Computed values

Pd2Al3(10-10) slab (P-3m1), D513 structure, 18.2 Å slab, cut between atomic planes 1.22 Å apart, with Al outermost on one side and Pd and Al on the other, reconstructed in a cell of 5.16 × 8.43 Å, on the side cut with Al outermost, for the Al atom 2.37 Å below the outermost atom by r²SCAN → Bader charge 1.58 e, shortest aluminum-palladium distance 2.569 Å